Compound	Case	Method	Isotropic ¹⁴N hyperfine coupling a [MHz]	Axial ¹⁴N hyperfine coupling b (A∥ = a + 2b) [MHz]	Quadrupole coupling eQVzz/h of ¹⁴N [MHz]	Net spin on the atom (in its Voronoi cell) [electrons]
w-AlN	Ti_Al–Li_Al pair, charge -2, spin 1/2, about Cs symmetry, nucleus: N with 3 Al at 1.86 to 1.87 Å and 1 Ti at 2.16 Å, 2.16 Å from the atom with the most spin	DD-PBE0 on HSE06 geometries	-2.99	1.03	0.19	0.027